Within r2SCAN+rVV10, a shorted capacitor of polar (Pca21) Hf0.5Zr0.5O2 (001) between Mo(110) electrodes (8 cation planes thick, ordered alloy, bcc Mo strained to fit the film, abrupt single-domain model, polarization counted from cubic fluorite, with 1/2 O removed and 1/2 F added for each outermost cation at its top interface, polarized toward the top interface, at the interface that the polarization points away from) (remark: not checked against measurements) is found to have an areal density of contacts from the film's O to the electrode's Mo of 18.9 per nm², a shortest length of contacts from the film's O to the electrode's Mo of 2.07 Å, a mean length of contacts from the film's O to the electrode's Mo of 2.18 Å, an areal density of contacts from the film's Hf to the electrode's Mo of 12.6 per nm², a shortest length of contacts from the film's Hf to the electrode's Mo of 2.94 Å and a mean length of contacts from the film's Hf to the electrode's Mo of 3.41 Å.